| formula | space group | case | functional | remark | result |
|---|---|---|---|---|---|
| Mo | Im-3m, no. 229 | complex of an interstitial O atom and a substitutional S_Mo defect, 108-atom host supercell, defects separated by 2.79 Å, no host atom adjacent to both, 5 molybdenum atoms next to the oxygen | r2SCAN | - | off-centre shift of sulfur relative to its lattice site 0.40 Å |
| amorphous multicomponent oxide with In, Ga and Zn cations in a mole ratio of 1:3:6 | - | O atom (bonded to 2 Ga and 1 Zn; 2.81 Å from the defect) at an O vacancy holding two H (charge 0; as two H on metals; the missing O was bonded to 2 Ga and 1 Zn; nearest metals Ga at 1.8 Å, Ga at 1.9 Å, Zn at 2.5 Å, Ga at 2.6 Å and Zn at 3.2 Å) | r2SCAN | not checked against measurements; a learned potential made the glass; with the core hole its sign may differ | initial-state O 1s core-level binding energy shift relative to the O average in the defect-free film 0.00 eV; initial-state O 1s core-level binding energy shift relative to the same atom in the defect-free structure 0.07 eV |
| H interstitial near the Si(001) interface with HfSiO4 | - | 7.6 Å into the amorphous HfSiO4 from interface 2, the lower (001) face of Si against HfSiO4, bonded to 1 O at charge +1, bonded to 1 Si at charge -1, Fermi level at the VBM of Si, against H2 molecules | r2SCAN | one site in one model; not checked against measurements | formation energy of the +1 charge state 0.63 eV; formation energy of the -1 charge state 0.86 eV |
| MgZn3Se4 | P-43m, no. 215 | point defect Cr(i), alloy with ordered site occupancies | r2SCAN | - | Bader charge on Cr for defect charge state q = +2 1.08 e; Bader charge on Cr for defect charge state q = +1 0.80 e |
| reaction Al(acac)I* → AlI* + acac* on Al/Cu-terminated θ-CuAl2(101) | - | acac: acetylacetonate | RPBE//rev-vdW-DF2 | - | barrier height from the adsorbed reactant to the transition state 0.83 eV |
| VAl3 | I4/mmm, no. 139 | D0₂₂, (010)[100] shear, other stress components relaxed | r2SCAN | - | Cauchy shear stress at 1.4% shear strain 2.09 GPa; Cauchy shear stress at 3.5% shear strain 5.19 GPa; Cauchy shear stress at 7% shear strain 10.1 GPa; Cauchy shear stress at 10.5% shear strain 14.7 GPa; Cauchy shear stress at 14% shear strain 18.6 GPa; Cauchy shear stress at 17.5% shear strain 21.9 GPa |
| amorphous multicomponent oxide with In, Ga and Zn cations in a mole ratio of 1:1:2 | - | O atom (bonded to 1 In, 1 Ga and 2 Zn; 2.59 Å from the defect) at interstitial H (charge +1; as a hydroxyl; nearest metals Zn at 2.4 Å, In at 2.6 Å, In at 2.7 Å, Zn at 2.9 Å and Zn at 3.0 Å) | r2SCAN | not checked against measurements; a learned potential made the glass; without the cell's charged background, about 0.2 eV higher per unit of positive charge; with the core hole its sign may differ | initial-state O 1s core-level binding energy shift relative to the O average in the defect-free film 0.47 eV; initial-state O 1s core-level binding energy shift relative to the same atom in the defect-free structure 0.23 eV |
| zinc-blende GaP | F-43m, no. 216 | point defect Pt(Ga), optimal growth conditions for doping, Pt at -1.09 eV and Ga at -0.41 eV on a chemical-potential scale where the pure elements are 0 | r2SCAN with HSE06 band edges | not checked against measurements | defect formation energy at the valence band maximum (q = +1) 1.90 eV; defect formation energy at the valence band maximum (q = 0) 2.46 eV; defect formation energy at the valence band maximum (q = -1) 3.36 eV; defect formation energy at the valence band maximum (q = -2) 4.97 eV; defect formation energy at the valence band maximum (q = -3) 7.18 eV; formation energy with the Fermi level at midgap 2.23 eV |
| amorphous In-Ga-Zn oxide (In:Ga:Zn = 2:3:1) | - | O atom (bonded to 3 In and 1 Zn; 3.48 Å from the defect) at interstitial H (charge -1; as H on metal; nearest metals In at 1.8 Å, Zn at 1.9 Å, Ga at 2.3 Å, In at 2.6 Å and In at 3.5 Å) | r2SCAN | such values missed their lab check; a learned potential made the glass; usually not the lowest form at this charge; includes a lasting rearrangement of the glass | ¹⁷O quadrupole coupling constant (C_Q) 1.14 MHz; EFG tensor asymmetry 0.72 |
| InGaZnO4 in the amorphous phase | - | H on metal at an O vacancy holding one H (charge -1; with two electrons trapped on metals) | HSE06 on r2SCAN geometries | such values missed their lab check, which had only other elements; a learned potential made the glass; most sites may ionize in a larger cell; some sites aren't minima in HSE06; some sites include a lasting rearrangement of the glass; most sites are probably less stable than at charge +1 | ²H nuclear quadrupole coupling constant C_Q (mean absolute value, 66 sites) 0.067 MHz; ²H C_Q magnitude (min. of 66 sites) 0.029 MHz; max. absolute ²H QCC (C_Q, 66 sites) 0.105 MHz; ²H C_Q magnitude std. dev. (1σ, 66 sites) 0.016 MHz; mean magnitude of the nuclear quadrupole coupling constant C_Q of ²H over the 7 sites bonded to 1 Ga 0.078 MHz; site-averaged ²H quadrupolar coupling magnitude abs(C_Q) over 14 sites bonded to 1 Ga and 1 Zn 0.073 MHz |
| β-Si3N4(0001), bare and reconstructed | - | recoil ejection of Si from the surface, kick along the outward normal to the Si atom, which has 3 Si-N bonds to the surface and lies 0.66 Å below the highest atom, 1.50 nm² cell at 0 K, one trajectory after a recoil of 17.81 eV, the departing fragment being the kicked atoms with any ligands that hung on them, less any that have broken away | r2SCAN molecular dynamics | - | sum of the atomic-sphere magnetic moments of the departing fragment at 44.06 fs 0.32 μ_B; sum of the atomic-sphere magnetic moments of the departing fragment at 58.09 fs 0.13 μ_B; sum of the atomic-sphere magnetic moments of the departing fragment at 76.22 fs 0.02 μ_B; sum of the atomic-sphere magnetic moments of the departing fragment at 87.84 fs 0.25 μ_B |
| Ge(100)-(2×1), with one OH and one H on each dimer, and every OH on the same side of the row | - | surface Ge atom (bonded to 3 Ge, and to I of the adsorbate; 1.7 Å below the adsorbate-free surface's top heavy atom) beside reacted SiH2I2 (split into H3IO2Si (with H2O2 from the slab, with no bond to the surface), H (on Ge) and I (on Ge)), coverage 0.78 per nm² | PBEsol ΔSCF on r2SCAN+rVV10 geometries | its lab check passed, but had no case like this; a 3p hole stands in for the 3d one; other products may be lower | Ge 3d5/2 binding energy (referenced to the vacuum level of the adsorbate-free surface, calibrated to one measured line) 34.31 eV; Ge 3d5/2 CLS relative to the substrate component 0.44 eV |
| pristine GaAs (110) facet | - | Mg atom (bonded to 7 C, and to As of the surface) of intact adsorbed MgCp2, adsorption density 0.74 nm⁻² | PBEsol ΔSCF on r2SCAN+rVV10 geometries | its lab check passed, but had no case like this; partly dissociated, with a bond stretched by over 18%; its calibration, in a metal, may not carry over | Mg 2p3/2 binding energy (referenced to the vacuum level of the adsorbate-free surface, calibrated to one measured line) 55.36 eV |
| thermal-mode ALD of Mo5Si3, step 1 MoF6, step 2 SiH4, on the Si-terminated Mo5Si3(110) growth surface | - | doses: 10 Pa for 2 s then 100 Pa for 10 s, with 5 s purges | a mean-field microkinetic model on r2SCAN+rVV10//rev-vdW-DF2 (worse than guessing on published processes) | this model missed its lab check; some by-products' volatility is assumed; saturation is unsure, as dense layers rebuild the surface; self-limited growth, off the film's composition; the amount may depend on the film's assumed reach | net areal density of Mo atoms added per cycle at 300 °C 0.15 atoms/nm²; net areal density of Si atoms added per cycle at 300 °C 0.30 atoms/nm²; net areal density of Mo atoms added per cycle at 400 °C 1.2 atoms/nm²; net areal density of Si atoms added per cycle at 400 °C 2.5 atoms/nm² |
| diffusion of the interstitial C along the coincidence interface of tetragonal WSi2(110) with Si-terminated 3C-SiC(111) | - | matched at 4:9 surface cells, rotated by 0.2°, SiC strained by -1.7% and -2.5% | RPBE | the same calculation in r2SCAN missed its lab check; an idealized interface | ΔE_seg (reference: same defect in bulk WSi2, negative = segregation favored) -3.93 eV |
| Ir | Fm-3m, no. 225 | surface step with line direction [1-12] on the (110) plane, 1 ML high, unreconstructed | LDA on rescaled PBEsol geometries | the same calculation in r2SCAN+rVV10 missed its lab check; not converged with the slab's thickness or the k-mesh | line energy of an isolated step (extrapolated from terraces 4.4 to 13.3 Å wide) 49.6 meV/Å |